TASK on r²SCAN geometries predicts that MgZnO2 (Pmc21) with Ge on 12.5% of the Zn sites (2.6×10²¹ cm⁻³) (ordered alloy, periodic array of neutral dopants, at the undoped r2SCAN lattice, site symmetry m, no spin-orbit coupling) (remark: not checked against measurements; the host is distorted throughout the cell; another form is close in energy, and other methods may prefer it) has a calculated centroid of the second-lowest in-gap impurity band, measured from the valence band maximum of 1.53 eV, a calculated onset of the second-lowest impurity band in the band gap above the VBM of 1.28 eV, a calculated E_top of the second-lowest in-gap impurity band − E_VBM of 1.65 eV, an occupation of the second-lowest in-gap impurity band of 100 %, a fraction on the germanium atom of the second-lowest impurity band in the gap of 26 % and a Ge-neighbor fraction of the second-lowest IB in the gap of 50 %.